First-principles data

DFT (r2SCAN) gives HfZrN2 in P-6m2 an average volume per atom of 11.8 Å³ per atom. PET-MAD-S 1.6 (machine-learned potential) predicts that TiWAl2 in P4/mmm has an enthalpy of formation of -0.21 eV/atom. DFT (PBEsol) predicts that tetragonal cadmium diarsenide in I4122, No. 98 (pressurized to 0.5 GPa) has an average volume per atom of 24.4 Å³ per atom. DFT (PBEsol) predicts that BN in F-43m (at 8 GPa) has a calculated energy gap of 4.31 eV. When BN (zincblende, F-43m) at ambient pressure is measured, the band gap is 6.4 eV (300 K, indirect).